DFT results

[PBEsol ΔSCF on r2SCAN+rVV10 geometries] AlN(10-10) slab with each top Al terminated by a single NH2 and each top N by a single H, Al atom (in AlCl2; bonded to 2 Cl, and to 2 N of the surface) of the adsorbed product of the step N-H* + AlCl3 → N-AlCl2* + HCl, areal coverage of 1.08 per square nanometer (remark: its lab check passed, but had no case like this; the product may have lower forms): Al 2p3/2 chemical shift referenced to the substrate's own Al 2p3/2 line = 1.39 eV
[HSE06 ΔSCF on r2SCAN+rVV10 geometries] clean α-Al2O3(0001), surface Al atom (bonded to 3 O, and to C of the adsorbate; 0.4 Å above the adsorbate-free surface's top heavy atom) beside intact adsorbed hexafluorobutadiene, areal coverage of 0.73 per square nanometer (remark: its lab check passed, but had no case like this): Al 2p3/2 chemical shift referenced to the substrate's own Al 2p3/2 line = -1.01 eV
[PBEsol ΔSCF on r2SCAN+rVV10 geometries] bare (110) face of RuAl, surface Al atom (bonded to 6 Ru and 3 Al, and to F of the adsorbate; level with the adsorbate-free surface's top heavy atom) beside reacted SiF4 (split into F3Si (on Ru) and F (on Al and Ru)), areal coverage of 1.00 per square nanometer (remark: its lab check passed, but had no case like this; other products may be lower): Al 2p3/2 chemical shift referenced to the substrate's own Al 2p3/2 line = 0.74 eV
[PBEsol ΔSCF on r2SCAN+rVV10 geometries] bare (110) face of NiAl, surface Al atom (bonded to 6 Ni and 4 Al, and to O of the adsorbate; level with the adsorbate-free surface's top heavy atom; one of 2 alike) beside intact adsorbed OH, areal coverage of 1.08 per square nanometer (remark: its lab check passed, but had no case like this): Al 2p3/2 chemical shift referenced to the substrate's own Al 2p3/2 line = 0.47 eV